DFT results

- MgAg2Zn10 (Fmmm): r2SCAN average partial charge on magnesium by Bader partitioning 1.58 e, average partial charge on silver by Bader partitioning -0.49 e, average partial charge on zinc by Bader partitioning -0.06 e
- ScTiZn2 (P4/mmm): r2SCAN ΔH_f -0.30 eV atom⁻¹
- Cl5CsK2Pb (Immm): r2SCAN shifted to the HSE06 gap + spin-orbit coupling lowest photon energy with direct absorption coefficient α_dir ≥ 1 μm⁻¹ 3.35 eV, theoretical excess of the optical onset over the energy gap 0.08 eV, lowest photon energy with direct absorption coefficient α_dir ≥ 10 μm⁻¹ 3.35 eV, direct optical absorption coefficient α at λ = 589 nm 0.00 per μm, maximum theoretical PV efficiency for a 0.5-micrometer-thick absorber (direct absorption only) 1.9 %
- Cl6CrCs2Tl (Fm-3m): HSE06 theoretical E_g (direct) 3.21 eV, theoretical band-gap energy (incl. SOC) 3.11 eV
- inverse spinel copper(II) gallate (Imma): r2SCAN G 80.9 GPa, modulus of elasticity in tension 214 GPa, lateral contraction ratio ν 0.32, mass density 6.20 g/cm³, K 197 GPa, universal anisotropy index (5G_V/G_R + K_V/K_R − 6) 0.58 [experiment: CuGa2O4 (spinel, Fd-3m): density 6.17 g/cm³ (X-ray density)]
- zirconium diselenide (ZrSe2) (P21/m): r2SCAN average partial charge on zirconium by Bader partitioning 2.01 e, average partial charge on selenium by Bader partitioning -1.01 e
- Au4In9Mg11 (Cmmm): r2SCAN occupation n_5d per Au atom 9.7, Au 5d-band center vs. E_F (occupied states) -5.34 eV, occupation n_5s per In atom 1.5, In 5s-band center vs. E_F (occupied states) -5.54 eV, occupation n_5p per In atom 2.8, In 5p-band center vs. E_F (occupied states) -3.07 eV
- AlAs3V12 (Pmmm): r2SCAN ΔH_f -0.44 eV atom⁻¹
- alpha-magnesium sulfate: r2SCAN shifted to the HSE06 gap refractive index in the long-wavelength limit 1.60, electronic part of the relative permittivity (ε_el) 2.56, n(589 nm) 1.61, static electronic birefringence 0.019, birefringence at 589 nm 0.019, ν_d 92 [experiment: refractive index 1.56 (orthorhombic, at 589 nm, single value)]
- Ca2Cl8PuRb (P2/m): r2SCAN+rVV10 electron effective mass 30.00 m0
- Sc2Ti2CBi2 (I4/mmm): r2SCAN average partial charge on scandium by Bader partitioning 1.49 e, average partial charge on titanium by Bader partitioning 1.26 e, average partial charge on carbon by Bader partitioning -2.26 e, average partial charge on bismuth by Bader partitioning -1.62 e
- CsYCoBr6 (C2): r2SCAN+U+rVV10 Br 4p-band center vs. VBM (occupied states) -1.35 eV